DFT results

1. tetragonal Mg4NiCu (P4/mcc, no. 124), (101) surface plane, 8.0-Å-thick slab: DFT-LDA D(E) averaged from about 0.2 eV below to about 0.2 eV above EF 0.435 states/eV per atom
2. hexagonal Ca2Ag (P-62m, no. 189), (10-10) surface plane, 21.2-Å-thick slab: r²SCAN+SOC (remark: doubtful) D(E) averaged from about 0.2 eV below to about 0.2 eV above EF 0.757 states/eV per atom
3. tetragonal Zr4PdAg (P4/mmm, no. 123): r²SCAN+SOC D(E) averaged from about 0.2 eV below to about 0.2 eV above EF 0.496 states/eV per atom
4. trigonal Ni2CuIn2 (P3m1, no. 156): r²SCAN+rVV10 D(E) averaged from about 0.2 eV below to about 0.2 eV above EF 0.557 states/eV per atom
5. Au5Ag, thin film exposing the (10-10) face, ~9 Å thick ({11-20} of the parent hexagonal lattice), outermost Au replaced by Cu: rev-vdW-DF2 (remark: doubtful) D(E) averaged from about 0.2 eV below to about 0.2 eV above EF 0.254 states/eV per atom
6. Sc7Ge2Te2 (Imm2), (010) surface, 13.7 Å film: r2SCAN meta-GGA D(E) averaged from about 0.2 eV below to about 0.2 eV above EF 0.989 states/eV per atom
7. trigonal ScAl2Si2 (P-3m1, no. 164): DFT (PBEsol) D(E) averaged from about 0.2 eV below to about 0.2 eV above EF 0.364 states/eV per atom
8. tetragonal ordered Ta0.8Nb0.2W (P4/mmm, no. 123): r²SCAN+SOC D(E) averaged from about 0.2 eV below to about 0.2 eV above EF 0.698 states/eV per atom
9. Sc2AlN3, thin film exposing the (100) face, film thickness ~11 Å, {211}-oriented with respect to the parent cubic axes, In in place of the outermost Sc: DFT-LDA D(E) averaged from about 0.2 eV below to about 0.2 eV above EF 0.442 states/eV per atom
10. tetragonal ZrCrB (P4/nmm, no. 129): HSE06 hybrid DFT D(E) averaged from about 0.2 eV below to about 0.2 eV above EF 0.529 states/eV per atom
11. PtFeO2, thin film exposing the (11-20) face, ~8 Å thick, indexed on the ordered crystal's axes, outermost Fe replaced by Cr: r2SCAN meta-GGA D(E) averaged from about 0.2 eV below to about 0.2 eV above EF 0.277 states/eV per atom, spin polarisation near the Fermi level 27.52 %, largest single-site spin moment (m_max) 3.949 Bohr magnetons
12. tetragonal NiZrP2 (P4/nmm, no. 129): AM05 D(E) averaged from about 0.2 eV below to about 0.2 eV above EF 0.442 states/eV per atom
13. tetragonal InAl5 (P4/mmm, no. 123), (110) surface plane, 6.3-Å-thick slab: HSE06 hybrid DFT (remark: doubtful) D(E) averaged from about 0.2 eV below to about 0.2 eV above EF 0.332 states/eV per atom
14. hexagonal Ca3AgGa3Sn2 (P-62m, no. 189), (10-10) surface plane, 6.3-Å-thick slab: DFT (PBEsol) (remark: doubtful) D(E) averaged from about 0.2 eV below to about 0.2 eV above EF 0.762 states/eV per atom
15. rhombohedral ZrTi2VN4 (R-3m, no. 166), (11-20) surface plane, 7.5-Å-thick slab: DFT (PBEsol) D(E) averaged from about 0.2 eV below to about 0.2 eV above EF 0.585 states/eV per atom
16. monoclinic Au2Ag3In2 (C2/m, no. 12), (100) surface plane, 9.6-Å-thick slab: DFT (PBEsol) D(E) averaged from about 0.2 eV below to about 0.2 eV above EF 0.318 states/eV per atom